With PW6B95-D3(BJ)//ωB97X-D3(BJ), we obtain for the entrance complex for the Si(CH2)(CH3)3 + OH abstraction channel of the gas-phase O + Si(CH3)4 reaction (triplet) (remark: not checked against measurements) an enthalpy minus the summed enthalpies of the isolated reactants, all at 298 K of -3.2 kJ/mol.
Calculations on a substitutional lanthanum impurity at the zirconium site paired with a substitutional fluorine impurity at the oxygen site in ZrSiO4 (zirconium(IV) silicate) [I41/amd, no. 141] (charge +1, spin 1/2, about C1 symmetry, nucleus: Zr with 8 O at 2.05 to 2.31 Å, 2.11 Å from the atom with the most spin) with DD-PBE0 on HSE06 geometries (remark: the defect's images may have set the spin's place; the isotropic part is numerically unsure by about 3 MHz; the isotropic part lacks core polarization) yield an a_iso(⁹¹Zr) of 11.2 MHz.
With r2SCAN-D4/SMD//B3LYP-D4, we obtain for H3PO4-mediated aqueous-phase cleavage of the Si-O bond at SiF2-O in the ring SiF2O(SiH2O)3, standing for SiO2 (3 further explicit waters, etchant at 1 mol/L, associative path) (remark: this method missed its lab check; a structure keeps a stray imaginary mode) a Gibbs energy ΔG of transition state 2 (transfer of hydrogen) relative to the infinitely separated reactants at 25 °C of 47.4 kJ/mol.
With RPBE//rev-vdW-DF2, we obtain for the reaction TiCpCl3(g) + 11/6 (CH3)2NNH2(g) → TiN(s) + CpH(g) + 11/6 CH3NCH2(g) + 1/6 N2(g) + 3 HCl(g) + 1/2 NH3(g) (remark: this method missed its lab check, putting depositions too far uphill) a reaction energy without zero-point or thermal corrections of 1.35 eV, a reaction free energy ΔG(T = 200 °C, p_i = 1 bar for each gas) of -1.71 eV, a reaction free energy ΔG(T = 300 °C, p_i = 1 bar for each gas) of -2.23 eV and a reaction free energy ΔG(T = 400 °C, p_i = 1 bar for each gas) of -2.76 eV.
Calculations on an ordered monolayer of the carboxylic acid C13H26O2 (R-COOH → RCOO* + ½ H2, R = dodecyl) on pristine (111) facet of Al (3.63 molecules per nm², 1 per cell) with rev-vdW-DF2 (remark: this kind of calculation missed its lab check; such changes were mostly too negative; a thicker slab binds a little more weakly) yield a ΔΦ of -1.49 eV.
With LAK on r2SCAN geometries, we obtain for a Zn atom (bonded to 4 O at 1.93 to 2.03 Å) in amorphous oxide with a metal composition of In:Ga:Zn = 5:1:6 (defect-free, quenched sample 5) (remark: such values missed their lab check; a learned potential made the glass) a C_Q(⁶⁷Zn) of 20.8 MHz.
Calculations on a Zn atom (bonded to 4 O; 3.66 Å from the defect) at an O vacancy (charge 0; the missing O was bonded to 1 Ga and 3 Zn; nearest metals Ga at 1.5 Å, Zn at 1.6 Å, Zn at 2.7 Å, Zn at 2.8 Å and Zn at 3.1 Å) in Ga-Zn-O in the amorphous phase (Ga:Zn at. ratio 1:5) with LAK on r2SCAN geometries (remark: such values missed their lab check; a learned potential made the glass) yield a C_Q(⁶⁷Zn) of 17.7 MHz.
With ωB97M-V//ωB97X-D3(BJ), we obtain for the product complex of the gas-phase protolysis IrF6 + CH3CH2OH → Ir(CH3CH2O)F5 + HF (quartet) (remark: not checked against measurements; strong spin-orbit coupling is left out) an enthalpy minus the summed enthalpies of the isolated reactants, all at 298 K of -91.2 kJ/mol.
With r2SCAN ΔSCF on r2SCAN+rVV10 geometries, we obtain for an In atom (in C2H6In; bonded to 2 C, and to Ge of the surface) of the adsorbed product of the step Ge-H* + InMe3 → Ge-InMe2* + CH4 on Ge(100)-(2×1) with the dangling bond of every dimer atom saturated by one H (coverage 0.78 per nm²) (remark: its lab check passed, but had no case like this; its calibration, in a metal, may not carry over; the product may have lower forms) an In 3d5/2 core ionization energy (relative to the vacuum level of the surface with no adsorbate, calibrated using one experimental peak) of 449.19 eV.
Calculations on gaseous ZnH(SH) (name: hydrido(sulfanyl)zinc) with binary-encounter-Bethe (BEB) theory on G0W0 levels//ωB97X-D3(BJ) (remark: not checked against measurements) yield a total ionization cross section at an incident electron energy of 10 eV of 0.0397 Å², a total ionization cross section at an incident electron energy of 12 eV of 0.562 Å², a total ionization cross section at an incident electron energy of 15 eV of 1.71 Å², a total ionization cross section at an incident electron energy of 20 eV of 3.47 Å², a total ionization cross section at an incident electron energy of 30 eV of 5.80 Å² and a total ionization cross section at an incident electron energy of 50 eV of 7.47 Å².
Calculations on a C atom (in C3H9Si; bonded to 3 H and Si; C-Si 1.88 Å) of reacted SiMe3Cl (split into C3H9Si (on O) and Cl (on Zn)) on clean wz-ZnO(10-10) surface (coverage 0.75 per nm²) with r2SCAN ΔSCF on r2SCAN+rVV10 geometries (remark: not checked against measurements; other products may be lower) yield a C 1s photoelectron line shift in binding energy, with C coordinated to 3 H and one Si in TMCS vapor set to zero of -0.74 eV, an initial-state part of the C 1s shift relative to C bonded to 3 H and Si in gaseous SiMe3Cl of 0.71 eV and a final-state contribution to the C 1s core-level shift vs. C bonded to 3 H and Si in gas-phase SiMe3Cl of -1.45 eV.
With r2SCAN-D4//ωB97X-D3(BJ), we obtain for the gas-phase addition MoO2(acac)2 + HCHO -> Mo(HCOO)(acac)2(OH), where acac is acetylacetonate (acac: acetylacetonate) (remark: not checked against measurements) an enthalpy of the transition state at 298 K relative to the separated reactants for step 1 of 2 on the triplet pathway of 202.4 kJ/mol.
With LAK on r2SCAN geometries, we obtain for an O atom (neighbours Ga at 1.88 Å (which has 4 O), Ga at 1.88 Å (5 O), In at 2.20 Å (5 O); 2.26 Å from the defect) at an O vacancy (charge +2; the missing O was bonded to 2 In and 2 Ga; nearest metals In at 2.0 Å, Ga at 2.3 Å, Ga at 2.4 Å, In at 2.5 Å and In at 3.5 Å) in In-Ga-O in the amorphous phase (In:Ga at. ratio 1:2) (remark: such values missed their lab check; a learned potential made the glass) a ¹⁷O quadrupole coupling constant (C_Q) of 2.69 MHz and an EFG asymmetry parameter η of 0.68.
With optB88-vdW on rev-vdW-DF2 geometries, we obtain for an ordered monolayer of the phosphonic acid C6H7O3P (R-PO(OH)2 → RPO3H* + H*, R = phenyl, H* on a surface anion) on uncovered β-Ga2O3 (010) surface (1.46 molecules per nm², 1 per cell) (remark: not checked against measurements; the uncoated surface has a lower, rebuilt form; protons moved, so the layer isn't quite the equation's product) a grafting energy per molecule from the vapour onto the ungrafted surface (favourable when negative) of -4.72 eV.
Calculations on a Ga atom (neighbours O at 1.83, 1.90, 1.90, 1.98 and 2.02 Å; nearest metal Ga at 2.77 Å; 2.55 Å from the defect) at interstitial H (charge +1; as a hydroxyl; nearest metals Ga at 2.5 Å, Ga at 2.6 Å, Ga at 2.6 Å, Zn at 2.7 Å and In at 2.8 Å) in amorphous oxide with a metal composition of In:Ga:Zn = 2:3:1 with LAK ΔSCF on r2SCAN geometries (remark: not checked against measurements; a learned potential made the glass; without the cell's charged background, about 0.2 eV higher per unit of positive charge) yield a Ga 2p chemical shift in binding energy, referenced to the average of all Ga sites in the defect-free film of -0.18 eV.
With r2SCAN+rVV10//rev-vdW-DF2, we obtain for the reaction Ti(N(CH3)2)2Cl2* → Ti(N(CH3)2)Cl2* + N(CH3)2* on Si-terminated C54-TiSi2(111) precovered with 5.1 I per nm² (1.36 nm² cell) (remark: the same calculation in rev-vdW-DF2 missed its lab check on clean surfaces' barriers; the surface itself rearranges; only an estimate, as no saddle converged) an activation barrier relative to the adsorbed reactant of 0.87 eV.
Calculations on an S vacancy with added H near the interface of h-BN on monolayer MoS2 (1.5 Å into the monolayer MoS2 from interface 1) with HISS (remark: one site in one model; includes a wider rearrangement of the stack; the same calculation in HSE06 missed its lab check) yield a defect level (+1/0) above the valence band edge of monolayer MoS2 of 0.66 eV and a defect level (0/-1) above the valence band edge of monolayer MoS2 of 1.30 eV.
Calculations on an yttrium vacancy paired with a substitutional indium impurity at the yttrium site in cubic yttrium sesquioxide (in the lowest form on its migration path) with GGA-PBEsol (remark: a rival form or path lies close; not checked against measurements) yield a relaxation volume of the defect with charge -3, electron chemical potential at the VBM of 9.8 Å³ and a relaxation volume in charge state -3 with the Fermi level at the conduction band minimum of -2.5 Å³.
Calculations on gaseous BMe3 (name: trimethylborane) with binary-encounter-Bethe (BEB) theory on G0W0 levels//ωB97X-D3(BJ) (remark: not checked against measurements) yield an electron energy E_max at peak ionization cross section of 71 eV.
With PBEsol on HSE06 geometries, we obtain for Cd on Ga's site next to Sc on Ga's site in wurtzite GaN [P63mc] (charge 0, spin 1/2, about Cs symmetry, nucleus: Cd with 4 N at 2.14 to 2.28 Å, part of the defect, 2.28 Å from the atom with the most spin) a local spin population from Voronoi analysis of 0.036 electrons.
With r2SCAN+rVV10//rev-vdW-DF2, we obtain for MoO2Cl2 adsorbed on Si-terminated tetragonal MoSi2(112) precovered with 4.0 N(CH3)2 per nm² (1.24 nm² cell) (remark: the same calculation in rev-vdW-DF2 missed its lab check on clean surfaces; the surface itself rearranges; it may split as it lands) an adsorbate binding energy (negative = attractive) of -3.26 eV.
Calculations on lattice diffusion of H in W with r²SCAN (remark: this method missed its lab check) yield an energy of substitutional H relative to the lowest-energy H configuration there of 2.30 eV and a ΔE(H_i) relative to the most stable H state there of 0.00 eV.
Calculations on thermal, non-plasma ALD of copper films on Cu(111) from Cu(hfac)(cod) and SiH(CH3)3 in sequence (doses: 10 Pa for 2 s then 100 Pa for 10 s, with 5 s purges, cod: 1,5-cyclooctadiene, hfac: hexafluoroacetylacetonate) with a mean-field microkinetic model on optB88-vdW//rev-vdW-DF2 (worse than guessing on published processes) (remark: this model missed its lab check; the precursor already loosens a ligand as it lands; the model has no sink for the precursor's carbon, so any that stays limits growth; no sign that the precursor is stable) yield an ALD process window, max. temperature (50–400 °C scanned) of 125 °C.
Calculations on Hf0.5Zr0.5O2:Ho (Pca2₁, 18.8% cation-site substitution, 4.69% of O sites vacant for charge balance) (stress-free, one quasi-random Hf13Zr13Ho6O61 cell) with r²SCAN (remark: the polar phase is strongly distorted; a more distorted form of the stress-free polar phase is lower) yield a mean static k value at fixed strain of 25.7, a clamped static relative permittivity along a (long axis) of 22.3, a b-axis static k value at fixed strain of 24.9 and a κ along the polar axis c (static, fixed strain) of 30.0.